Crystal; Symmetry; System; Functional; Formation energy [eV]
Fe2 K1 La1 O6; #123; neutral V_K, 40-atom cell, from the pure elements; DFT (PBEsol); 3.68